| Formula | Space group | Case | Method | Remark | Result |
|---|---|---|---|---|---|
| amorphous InGaZnO₄ with 6.9 OH/nm² | - | band of the O-H stretch of hydrogen-bonded OH bonded to Ga and In (the higher in wavenumber of 2 such; one mode per cell) at the reacting site before the step O-H* + O-WF5* → (O)2WF4* + HF (earlier: WF6 binds at O-H and loses F as HF), cell covering 1.2 square nanometres | r²SCAN+rVV10 | not checked against measurements; one small patch, and a learned potential made the glass | per-cell infrared absorption intensity for light polarized normal to the surface 10 km/mol |
| hydroxylated wurtzite ZnO(0001) (5.6 bridging OH nm⁻²) | - | reaction O-SnCl3* + H2O → O-SnCl2(OH)* + HCl (co-reactant's ligand exchange; following O-H* + SnCl4 → O-SnCl3* + HCl; the grafted Sn is bonded to one O and one OH of the surface), cell cross-section 1.08 nm² parallel to the surface | RPBE//r²SCAN+rVV10 | r2SCAN+rVV10 missed its lab check on barriers; a higher saddle may lie on the way; the barrier may be largely the molecule's release from another site; the polar slab has an unscreened field; the saddle may be that of another motion | energy barrier measured from the adsorbed state 1.10 eV; ETS − E(separated reactants) 0.30 eV; reverse activation energy from an intermediate 0.07 eV; ΔE‡_overall, largest rise from any state to a subsequent one, desorption step included 1.29 eV |
| O vacancy with added 2 H near the interface of SiO2 on Si0.75Ge0.25(110) strained to Si | - | 0.3 Å into the a-SiO₂ from interface 1 | hybrid DFT (HSE06) | one site in one model; includes a wider rearrangement of the stack; not checked against measurements | total energy gain from adding 2 free H atoms, charge state -1 throughout 4.01 eV; total energy gain from adding 2 free H atoms, charge state -2 throughout 3.54 eV |
| MgZn7Se8 | F-43m | Ir on Mg's site, an ordered alloy | hybrid DFT (HSE06) | spin-orbit coupling matters here, and is left out; less sure for a partly filled d or f shell; the host's gap may be too narrow | (0/+) thermodynamic transition level above the valence band edge 0.79 eV; (0/+) thermodynamic transition level below the conduction band edge 1.71 eV; (−/0) thermodynamic transition level above the valence band edge 2.36 eV; (−/0) thermodynamic transition level below the conduction band edge 0.14 eV |
| interstitial H at the coincidence interface of Si-terminated NiSi2(111) with O-terminated α-quartz SiO2(0001) | - | energetically preferred site, 0.88 nm² of interface per solute atom, 7:4 surface cells matched at 19.1°, mismatch strain of 2.4% and 2.4% taken up by SiO₂ | DFT (r2SCAN) | an idealized interface, with no sites tried inside the SiO2; the partner has distorted | r_min(H–Si) measured from the solute 1.61 Å; r_min(H–Ni) measured from the solute 1.62 Å; Bader charge on the H solute atom -0.62 e; Voronoi volume of the H solute 12.1 Å³ |
| zinc-blende AlAs | - | As-site vacancy, spin magnetic moments of 1 and 0 μB in charge states +2 and +1, respectively | HISS | one charge is never the lowest (negative U); such values missed their lab check | emission bandwidth at 0 K for electron capture by a center of charge +2 0.23 eV |
| Cl-terminated Ge(110) | - | neutral Se atom on Ge's site, cell cross-section 1.36 nm² parallel to the surface | r²SCAN+rVV10 | this method missed its lab check; includes the strain of a crowded layer | surface segregation energy referenced to layer 6, negative if favored -0.90 eV; E_seg, 6th → 4th layer (negative if favorable) -0.09 eV; segregation energy, sixth atomic layer to topmost atomic layer, Cl on the receiving site released to the gas as ½ Cl₂ (negative if segregation is favoured) -0.12 eV |
| amorphous SiO₂ with 4.1 OH/nm² | - | band of the Si-O stretch of OH bonded to Si (3 modes per cell) at the reacting site before the step O-H* + SiMe3Cl → O-SiMe3* + HCl, cell covering 1.5 square nanometres | DFT-PBEsol | not checked against measurements; one small patch, and a learned potential made the glass; rough, from few k-points | infrared intensity per cell, sum of the two in-plane polarizations 450 km/mol |
| bare (001) surface of monoclinic ZrO₂ | - | etch step CH3F(g) → CH3 (on 1 O) + F (on 2 Zr) (CH3F breaking its C-F bond), computational cell spanning 1.07 nm² in the surface plane | transition-state theory on rev-vdW-DF2//r²SCAN+rVV10 | not checked against measurements; the surface is metastable, as it has a lower form | log10 reaction rate (s⁻¹ per free site, from gas, 1 Torr, 250 °C) -2.6; log10 reaction rate (s⁻¹ per free site, from gas, 1 Torr, 600 °C) -0.6; log₁₀ of the surface reaction rate constant k (s⁻¹) from the adsorbed state at 25 °C -6.6; log₁₀ of the surface reaction rate constant k (s⁻¹) from the adsorbed state at 250 °C 1.5; log₁₀ of the surface reaction rate constant k (s⁻¹) from the adsorbed state at 600 °C 5.9 |
| β-Ga₂O₃ (C2/m) with 5.56% I occupancy of the O sublattice (N_I = 3.2×10²¹ cm⁻³) | - | neutral dopants in periodic images, 3 Ga neighbours, 1 tetrahedral, cell of undoped host at r2SCAN, no SOC | LAK on r²SCAN geometries | the same calculation in HSE06 missed its lab check | calculated change in Eg on adding as many electrons to the undoped host in jellium -0.023 eV; blue shift of the absorption edge of the undoped host at the same electron concentration in jellium 1.880 eV; m*_opt (undoped host + jellium, same electron concentration) 0.585 m_e; bare plasma energy of the jellium-doped host at the same electron density 2.73 eV |
| W | Pm-3n | La migration by the vacancy mechanism, on W's site, paired with a vacancy of W | DFT (r2SCAN) | - | Bader charge of La in the lowest-energy configuration 1.00 e; μ(La) in the lowest-energy state 0 Bohr magnetons; relaxation volume in the lowest-energy state 1.6 Å³; minimum La-W distance in the ground state 2.71 Å |
| SiH3SiHSiH3 adsorbed on Ru/Si-terminated CsCl-type RuSi(110) precovered with 6.2 CO per nm² | - | 0.97 nm² cell | r²SCAN+rVV10//rev-vdW-DF2 | the same calculation in rev-vdW-DF2 missed its lab check on clean surfaces; an adsorbed state may be short-lived | formation energy w.r.t. SiH₄(g) + H₂(g) -1.15 eV |